Computed values

compound; symmetry; case; theory; remark; result
bare Ag(111); -; ordered monolayer of the alkyne C10H18 (R-C≡CH → RCC* + ½ H2, R = octyl), 5.56 molecules per nm², 2 per cell; rev-vdW-DF2; not checked against measurements; "SAM formation energy per molecule vs the unfunctionalized surface and gas-phase precursor (negative if exothermic) -0.68 eV; reaction energy per unit area relative to the uncoated surface and gas-phase molecules (negative = favorable) -3.8 eV/nm²; surface work function prior to functionalisation 4.77 eV"
tetragonal HfO2; -; Sc incorporated on the Hf sublattice; DFT-HSE06; "less sure for a partly filled d or f shell; the host's gap may be too narrow; not checked against measurements"; "(1+/1-) transition level above the valence band 1.56 eV; (1+/1-) transition level below the conduction band 4.78 eV"
gaseous Sm(C4H14NSi2)3(thf)2 (C4H14NSi2 has SMILES C[SiH](C)[N-][SiH](C)C); -; from the P21/c crystal, 4 f.u. per primitive cell; rev-vdW-DF2; -; "molecular dipole moment 1.45 D; average Sm–N bond length 2.327 Å; average Sm–O bond length 2.464 Å"
N2O adsorbed on bare Pd(111); -; coverage 0.95 per nm², intact; r²SCAN+rVV10; -; "net charge of the adsorbed species by Bader partitioning -0.05 e; change in surface work function due to the adsorbate -0.26 eV"
amorphous Ga-Zn oxide (Ga:Zn = 1:2); -; metal with the most spin at an O vacancy (charge +1); HSE06 on r²SCAN geometries; "not checked against measurements; a learned potential made the glass; this method's Ga and In couplings were 30 to 70% too small in two measured radicals; the isotropic part lacks core polarization; such forms are almost never the stable ones; some sites may ionize in a larger cell"; "mean isotropic ⁶⁹Ga HFC over 21 sites where that is Ga 1775 MHz; lowest ⁶⁹Ga Fermi-contact hyperfine coupling across 21 sites where that is Ga 799 MHz; isotropic ⁶⁹Ga hyperfine coupling, highest of 21 sites where that is Ga 3778 MHz; 1σ spread of ⁶⁹Ga A_iso over 21 sites where that metal is Ga 687 MHz; isotropic ⁶⁹Ga hyperfine coupling (mean over the 16 sites where it's bonded to 3 O) 1737 MHz"
isolated W adatom on Pt(111) under 1.5% biaxial compressive strain; -; -; transition-state theory on RPBE with r²SCAN+rVV10's prefactor; not checked against measurements; "Γ_hop per path in the easiest direction at 25 °C 1.6e+08 s⁻¹; Γ_hop per path in the easiest direction at 100 °C 1.2e+09 s⁻¹; Γ_hop per path in the easiest direction at 250 °C 1.3e+10 s⁻¹; Γ_hop per path in the easiest direction at 400 °C 4.7e+10 s⁻¹"
InGaZnO4 (space group R3m) doped with 1.4×10²¹ cm⁻³ P on 11.1% of the Ga sites; -; gallium and zinc occupying different crystal layers, neutral dopant superlattice, r2SCAN cell parameters of the undoped host, site symmetry m (Cs), SOC excluded; HSE06 on r²SCAN geometries; "this method missed its lab check; another form is close in energy, and other methods may prefer it"; "conductivity effective mass along c (pristine host, rigid-band model, same electron density) 1.05 m_0; free-carrier optical mass for light polarized perpendicular to c (rigid-band host, equal electron concentration) 0.514 m_0"
amorphous In-Zn oxide (In:Zn = 1:5); -; "O atom (bonded to 4 Zn; 3.93 Å from the defect) at interstitial H (charge -1; as a hydroxyl; nearest metals Zn at 2.5 Å, Zn at 2.6 Å, Zn at 2.6 Å, Zn at 2.7 Å and In at 2.7 Å)"; HSE06 on r²SCAN geometries; "such values missed their lab check; a learned potential made the glass; it may ionize in a larger cell; metals trap two of the electrons, and in HSE06 such forms are almost never as stable as charge +1; includes a lasting rearrangement of the glass; the sign means little, as η is near 1"; electric quadrupole coupling constant C_Q of the O-17 nucleus 3.05 MHz
the second transition state in the aqueous oxidation of the Ge-Si bond of Ge(OH)-Si at a corner of a ten-atom cage cut from silicon and capped with H, as on a (111) face, with Si elsewhere (a cluster model of SiGe) by H2O2; -; "3 further explicit waters, etchant at 1 mol/L, multistep oxidation; at this point: Ge-Si breaks"; B3LYP-D4/C-PCM; -; "d(Ge–Si) for the bond to the leaving group 2.900 Å; magnitude of the imaginary vibrational frequency 58 1/cm"
GeO2 on (001)-oriented Ge; -; "Ge atom (bonded to 2 O at 1.75 to 2.04 Å and 2 Ge at 2.43 to 2.45 Å; 2.5 Å from the defect's centre; 1.0 Å into the Ge from the interface) at interstitial H (charge +1; 0.1 Å into the amorphous GeO2 from the interface) in a stack"; PBEsol ΔSCF on HSE06 geometries; "atoms' shifts narrowly missed their lab check; one small model of the interface; a final state kept from drawing electrons into an empty level"; "Ge 2p CLS vs. the average BE inside defect-free Ge 1.33 eV; initial-state term of the Ge 2p XPS chemical shift, measured from the mean peak position within the Ge layer of the defect-free model 0.86 eV; final-state relaxation part of the Ge 2p chemical shift vs. the average line inside defect-free germanium 0.47 eV"
bare Ni(111); -; "Mo atom (in ClMoO2; bonded to 2 O and Cl, and to Ni of the surface) of reacted MoO2Cl2 (split into ClMoO2 (on Ni) and Cl (on Ni)), coverage 1.20 per nm²"; r²SCAN on r²SCAN+rVV10 geometries; other products may be lower; "ground-state q_Bader(Mo) 1.88 e; Bader charge on core-ionised Mo, counting the hole's positive charge 1.44 e; ground-state spin moment on the molybdenum atom 0.02 Bohr magnetons; local spin moment of Mo in the presence of the core hole 0.83 Bohr magnetons; adsorbate Bader electron gain in the core-hole state (overstates charge transfer) 1.21"
Mo(PF3)6 on the Mo/Si-terminated (110) surface of tetragonal MoSi2; -; -; rev-vdW-DF2; this method missed its lab check on binding energies; "adsorption free energy in the harmonic approximation at 200 °C and 10 Pa 0.82 eV; adsorption free energy in the harmonic approximation at 300 °C and 10 Pa 1.10 eV; adsorption free energy in the harmonic approximation at 400 °C and 10 Pa 1.37 eV"
single Ru adatom on monolayer h-BN under 1.5% of biaxial tension; -; -; DFT-PBEsol; the same calculation in r2SCAN+rVV10 missed its lab check on barriers; Ed (hopping, easiest direction) 0.550 eV
ordered Hf0.5Zr0.5O2; #7; La incorporated on the Zr sublattice paired with Ti incorporated on the Hf sublattice, polar orthorhombic phase, Hf and Zr in alternate (001) planes, charge -2, spin 1/2, about C1 symmetry, nucleus: O with 1 Ti at 1.92 Å, 1 Hf at 2.03 Å and 1 La at 2.40 Å, 1.92 Å from the atom with the most spin; DD-PBE0 on HSE06 geometries; -; "isotropic ¹⁷O HFCC 4.61 MHz; anisotropic part b of the ¹⁷O hyperfine interaction (A∥ = a_iso + 2b) -1.23 MHz; ¹⁷O quadrupole coupling constant 1.14 MHz; net unpaired spin inside the atomic Voronoi polyhedron 0.001 electrons"
amorphous In-Ga-Zn oxide (In:Ga:Zn = 1:4:1); -; "O atom (bonded to 2 Ga and 1 Zn; 3.47 Å from the defect) at interstitial H (charge +1; as a hydroxyl; nearest metals Zn at 2.4 Å, In at 2.7 Å, In at 2.8 Å, Zn at 2.9 Å and Ga at 3.2 Å)"; HSE06 on r²SCAN geometries; "such values missed their lab check; a learned potential made the glass"; electric quadrupole coupling constant C_Q of the O-17 nucleus 5.16 MHz
GaN(10-10) fully terminated with F on the top Ga atoms and H on the top N atoms, one per atom; -; recoil ejection of F from the surface, 0.99 nm² slab at 0 K, outermost F launched along the outward normal, 1 bond to substrate Ga; r²SCAN molecular dynamics; not checked against measurements; "recoil energy at the ejection threshold 5.93 eV; recoil threshold in units of the frozen-atom removal energy 1.04"
reaction Al(N(CH3)2)3* → Al(N(CH3)2)2* + N(CH3)2* on Al/Sc-terminated Al3Sc(111) precovered with 10.3 Sc per nm²; -; slab cell with a surface area of 2.03 nm²; rev-vdW-DF2; "this method missed its lab check on clean surfaces' barriers; the surface itself rearranges"; "activation energy from the adsorbed reactant 0.22 eV; transition-state energy referenced to the vapour-phase reactant -3.59 eV; ΔΔE_TS (covered − clean, each vs. gas phase) -2.05 eV"
gaseous AlMe3(PH3); -; name: trimethyl(phosphine)aluminium; binary-encounter-Bethe (BEB) theory on G0W0 levels//ωB97X-D3(BJ); not checked against measurements; energy of the electron-impact ionisation cross-section maximum 64 eV
rutile SnO2(110) fluorinated to a coverage of 9.3 F atoms/nm²; -; reaction Sn* + 4 F* + Zn(C2H5)2(g) → Sn vacancy + SnF3(C2H5)(g) + ZnF(C2H5)(g) at a top Sn atom (originally bonded to 5 O and 1 F), 1.29 nm² slab cell; RPBE//r²SCAN+rVV10; "r2SCAN+rVV10 missed its lab check on which materials etch; sensitive to the slab's thickness"; overall energy of reaction per atom etched 1.67 eV
Mg+W co-substituted rocksalt GaN (cation-site fractions: 6.25% Mg, 2.08% W); -; σ = 0, single SQS configuration, Ga44Mg3WN48; DFT-PBEsol; not checked against measurements; unit-cell dimension a 4.234 Å
3C-SiC; F-43m; Au on C's site, charge +1, no free-carrier scattering, 1e20 defects/cm³; r²SCAN + T-matrix and Boltzmann transport; "this method missed its lab check on dopants that give free carriers; the defect's scattering is probably a little low; rough, as its electronic state depends on the k-points"; lattice thermal conductivity at 300 K with defect scattering from force-constant changes only 252 W m-1 K-1
an Al vacancy near the interface of Si3N4 on the polar faces of Al0.25Ga0.75N; -; 3.2 Å into the Al0.25Ga0.75N from interface 1, the metal face, (0001), of Al0.25Ga0.75N against Si3N4, at a site bonded to 4 N; DFT-HSE06; "one site in one model; the defect moves or rebonds away from this site; this method missed its lab check; includes rebonding"; "position of the vertical 0 → -1 level above the top of the valence band of Al0.25Ga0.75N 2.14 eV; ionic relaxation energy in charge state -1 after a vertical transition from charge state 0 0.72 eV; ΔQ between the relaxed geometries of charge states 0 and -1 4.3 amu^½ Å"
Si3H8* on Si-terminated CoSi2(111) at a preadsorbed Cp coverage of 4.0 nm⁻²; -; slab cell with a surface area of 1.49 nm²; rev-vdW-DF2; the layer has a lower arrangement that the search missed; "net charge of the adsorbed species by Bader analysis 0.01 e; ΔΦ (after minus before adsorption) -0.01 eV; maximum harmonic vibrational wavenumber of the adsorbate 2161 1/cm"
GaAs; -; C incorporated on the As sublattice paired with a Ga-on-As antisite, charge 0, spin 1/2, about Cs symmetry, nucleus: Ga with 4 As at 2.45 to 2.48 Å, 6.04 Å from the atom with the most spin, mean of 2 alike; DFT-HSE06; "probably depends on the cell's size; the isotropic part lacks core polarization"; "gallium-69 hyperfine parameter along the principal axis of weakest coupling 11.8 MHz; ⁶⁹Ga A-tensor eigenvalue of intermediate magnitude 12.2 MHz; gallium-69 hyperfine parameter along the principal axis of strongest coupling 25.7 MHz"